Simulation summary

formula  space group  case  method  remark  result
C22H12N2O2S  P-1  at 1 GPa  rVV10  doubtful  hole mass (harmonic mean over directions) 5.666 m_e
MgCN2 (magnesium carbodiimide)  No. 166  -  SCAN+rVV10  -  hole mass (harmonic mean over directions) 1.161 m_e
O3-NaCoO2  R-3m  +1% uniaxial strain along [1-100], other dimensions held  WC  doubtful  hole mass (harmonic mean over directions) 4.553 m_e
Rb2UO4 (rubidium monouranate)  No. 139  -  rVV10+U  -  hole mass (harmonic mean over directions) 3.570 m_e
C10H8N6  P21/c  +1.12% shear strain between [100] and [010]  r2SCAN+D3(BJ)  doubtful  hole mass (harmonic mean over directions) 3.245 m_e
N  C2/m  at 0.5 GPa  PBEsol+D3(BJ)  doubtful  hole mass (harmonic mean over directions) 4.108 m_e
ScTlS2O8  No. 164  -  MS0  doubtful  hole mass (harmonic mean over directions) 3.217 m_e
KNbO3 (potassium metaniobate)  No. 38  -  HSE  doubtful  hole mass (harmonic mean over directions) 1.532 m_e
C6H6BFO2  No. 14  +1% equibiaxial strain in (010)  rVV10  doubtful  hole mass (harmonic mean over directions) 3.849 m_e
C6H4ClNO2  No. 2  at 3 GPa  r2SCAN+D3(BJ)  doubtful: the cell isn't fully relaxed  hole mass (harmonic mean over directions) 3.108 m_e
SiN2  No. 205  -  r²SCAN  doubtful  hole mass (harmonic mean over directions) 0.711 m_e
AgZnPO4  I-4  -  GGA-PBEsol  doubtful  hole mass (harmonic mean over directions) 1.859 m_e
SO2 (sulfurous anhydride)  No. 41  at 3 GPa  rev-vdW-DF2  -  hole mass (harmonic mean over directions) 1.570 m_e
Ca4H6BrCl  No. 12  -  GGA-PBEsol  -  hole mass (harmonic mean over directions) 0.204 m_e
Pb2CdBeS4  No. 156  -  LDA  -  hole mass (harmonic mean over directions) 1.250 m_e
MgCd2ZnS4  P-42m  -  r²SCAN  -  hole mass (harmonic mean over directions) 0.469 m_e; shear modulus (Hill average) 21.54 GPa; Young's modulus (Hill average) 58.17 GPa; elastic constant C11 81.66 GPa; elastic constant C12 56.28 GPa
Li2InBS4  No. 39  -  SCAN+rVV10  doubtful  hole mass (harmonic mean over directions) 1.159 m_e
H4MnO2Cl2  C2/m  -1.5% uniaxial strain along [001]  r²SCAN  not the ground state; doubtful  hole mass (harmonic mean over directions) 1.950 m_e
Hg2Pb3SSe4  No. 160  -  r²SCAN  -  hole mass (harmonic mean over directions) 0.618 m_e
cubic aluminium nitride  No. 216  at 9 GPa  GGA-PBEsol  doubtful  hole mass (harmonic mean over directions) 0.674 m_e
BaNa2GeSSe3  No. 8  -1% equibiaxial strain in (001)  LMBJ  -  hole mass (harmonic mean over directions) 1.285 m_e
HfNb3O6  R-3  -  r²SCAN  -  hole mass (harmonic mean over directions) 3.011 m_e
LiBiO2  P63/mmc  -  GGA-PBEsol  -  hole mass (harmonic mean over directions) 1.573 m_e; elastic constant C11 127.7 GPa; elastic constant C12 56.36 GPa; elastic constant C13 58.93 GPa; elastic constant C33 180.4 GPa
KTlZn2P2  P-3m1  -  GGA-PBEsol  -  hole mass (harmonic mean over directions) 0.190 m_e